First-principles data

Within r2SCAN meta-GGA, alpha-titanium aluminum carbide 312 is found to have a ⟨q_Bader⟩(Ti) of 1.57 e, a ⟨q_Bader⟩(Al) of -0.80 e and a ⟨q_Bader⟩(C) of -1.95 e.
vanadium(III) oxyfluoride in Pnma was studied in r2SCAN+U, where its ⟨q_Bader⟩(V) equals 2.00 e, its ⟨q_Bader⟩(O) equals -1.22 e and its ⟨q_Bader⟩(F) equals -0.78 e.
Y2Mn4Co3C3 in C2/c was studied in r2SCAN meta-GGA, where its ⟨q_Bader⟩(Y) equals 1.69 e, its ⟨q_Bader⟩(Mn) equals 0.72 e, its ⟨q_Bader⟩(Co) equals -0.59 e and its ⟨q_Bader⟩(C) equals -1.49 e.
RbY3F10 in P63mc was studied in r2SCAN meta-GGA, where its ⟨q_Bader⟩(Rb) equals 0.92 e, its ⟨q_Bader⟩(Y) equals 2.41 e and its ⟨q_Bader⟩(F) equals -0.82 e.
Within r2SCAN meta-GGA, Ba2InPaO6 in Fm-3m is found to have a ⟨q_Bader⟩(Ba) of 1.60 e, a ⟨q_Bader⟩(In) of 1.96 e, a ⟨q_Bader⟩(Pa) of 2.88 e and a ⟨q_Bader⟩(O) of -1.34 e.
C10H15N5O2 in P-1 was studied in r2SCAN+rVV10, where its ⟨q_Bader⟩(C) equals 0.45 e, its ⟨q_Bader⟩(H) equals 0.07 e, its ⟨q_Bader⟩(O) equals -1.19 e and its ⟨q_Bader⟩(N) equals -0.64 e.
C15H9BrClF4IO3 in P-1 was studied in r2SCAN+rVV10, where its ⟨q_Bader⟩(C) equals 0.32 e, its ⟨q_Bader⟩(H) equals 0.15 e, its ⟨q_Bader⟩(O) equals -1.21 e, its ⟨q_Bader⟩(I) equals 0.82 e, its ⟨q_Bader⟩(Br) equals -0.07 e and its ⟨q_Bader⟩(Cl) equals -0.65 e.
Within r2SCAN+rVV10, Cs2SnNb6Cl18 in R-3 is found to have a ⟨q_Bader⟩(Cs) of 0.88 e, a ⟨q_Bader⟩(Sn) of 1.39 e, a ⟨q_Bader⟩(Nb) of 1.39 e and a ⟨q_Bader⟩(Cl) of -0.64 e.
NiCu3Au4 in Pmmm was studied in r2SCAN meta-GGA, where its ⟨q_Bader⟩(Ni) equals 0.30 e, its ⟨q_Bader⟩(Cu) equals 0.38 e and its ⟨q_Bader⟩(Au) equals -0.36 e.
HfTi2Ni2Pd2As4 in Pm was studied in r2SCAN meta-GGA, where its ⟨q_Bader⟩(Hf) equals 1.75 e, its ⟨q_Bader⟩(Ti) equals 1.44 e, its ⟨q_Bader⟩(Ni) equals -0.13 e, its ⟨q_Bader⟩(Pd) equals -0.51 e and its ⟨q_Bader⟩(As) equals -0.83 e.
C12H15NO8S in P21 was studied in r2SCAN+rVV10, where its ⟨q_Bader⟩(C) equals 0.54 e, its ⟨q_Bader⟩(H) equals 0.07 e, its ⟨q_Bader⟩(O) equals -1.20 e, its ⟨q_Bader⟩(N) equals -1.22 e and its ⟨q_Bader⟩(S) equals 3.22 e.
Within r2SCAN meta-GGA, Au3Sn3Sb in P21/m is found to have a ⟨q_Bader⟩(Au) of -0.75 e, a ⟨q_Bader⟩(Sn) of 0.68 e and a ⟨q_Bader⟩(Sb) of 0.20 e.